First-principles data

1. SiO2 on Si(001) (model 2), Si atom (bonded to 4 O at 1.58 to 1.80 Å; 0.0 Å from the defect's centre; 1.5 Å into the amorphous SiO2 from the interface) at a Si dangling bond (backed by three O) (charge +1; 1.5 Å into the amorphous SiO2 from the interface) in a stack: HSE (remark: one small model of the interface) intrinsic-atomic-orbital (IAO) charge of Si (ground state) 1.81 e